First-principles data

CdIn2SnAs4 (I-42m); r²SCAN; total magnetic moment per atom 0.00 μB per atom
rutile germanium dioxide; r²SCAN; total magnetic moment per atom 0.00 μB per atom
SrCuSeF (P4/nmm); r²SCAN; total magnetic moment per atom 0.00 μB per atom
spinel tricobalt tetraselenide; r2SCAN+rVV10 (remark: the magnetic order is undecided); total magnetic moment per atom 0.00 μB per atom
TiVO4 (C2221, no. 20); r2SCANh; total magnetic moment per atom 0.17 μB per atom
La3Mg4Rh4 (Immm, no. 71); r²SCAN; total magnetic moment per atom 0.00 μB per atom
Rb2Te2 (P-62m); r2SCAN+rVV10; total magnetic moment per atom 0.00 μB per atom
ZrWO4 (I41/amd, no. 141); r²SCAN; total magnetic moment per atom 0.00 μB per atom
alumina (Cc, no. 9); r²SCAN; total magnetic moment per atom 0.00 μB per atom
Ag2CdSiSeS3 (Cm); HSE06; total magnetic moment per atom 0.00 μB per atom
BaUS3 (Pnma, no. 62); r²SCAN; total magnetic moment per atom 0.40 μB per atom
Ca2RuIrO6 (C2/m); r²SCAN; total magnetic moment per atom 0.00 μB per atom
VNiGe (Pnma, no. 62); r²SCAN; total magnetic moment per atom 0.00 μB per atom
YFe4Al8 (I4/mmm); r²SCAN; total magnetic moment per atom 0.54 μB per atom
GeSiON2 (Cm, no. 8); r²SCAN; total magnetic moment per atom 0.00 μB per atom
LaAsTe (Pnma, no. 62); r2SCANh; total magnetic moment per atom 0.00 μB per atom
Mn2Se3 (R-3); r2SCAN+rVV10; total magnetic moment per atom 1.60 μB per atom
CaRh3B2 (P6/mmm); r²SCAN; total magnetic moment per atom 0.00 μB per atom
TaNiSi (Pnma); r²SCAN; total magnetic moment per atom 0.00 μB per atom
ordered Ba0.5Sr0.5S (P4/mmm, no. 123); HSE06; total magnetic moment per atom 0.00 μB per atom
Ni7(TeO3)6Cl2 (R-3); r2SCAN+U; total magnetic moment per atom 0.00 μB per atom
Zn3BeSe4 (I-42m, no. 121); r2SCAN+rVV10; total magnetic moment per atom 0.00 μB per atom
Ca4NiZn3 (Pmm2, no. 25); r²SCAN; total magnetic moment per atom 0.00 μB per atom
LiCdSb (P63mc, no. 186); r²SCAN; total magnetic moment per atom 0.00 μB per atom
HfFeAl5 (P4/mmm, no. 123); r²SCAN; total magnetic moment per atom 0.00 μB per atom
ordered MgSnAs1.5P0.5 (C2, no. 5); r2SCAN+rVV10; total magnetic moment per atom 0.00 μB per atom
Li2AgP (P63/mmc, no. 194); r²SCAN; total magnetic moment per atom 0.00 μB per atom
CdNi2O4 (I41/amd, no. 141); r2SCAN+U; total magnetic moment per atom 0.29 μB per atom
Sn2Te3 (R-3m, no. 166); r2SCAN+rVV10; total magnetic moment per atom 0.00 μB per atom
SiP4Se8 (F-43m, no. 216); r2SCAN+rVV10; total magnetic moment per atom 0.00 μB per atom
Y2Hf2N3 (C2/m, no. 12); r²SCAN; total magnetic moment per atom 0.00 μB per atom
Nb3SiC (Cmcm, no. 63); r²SCAN; total magnetic moment per atom 0.00 μB per atom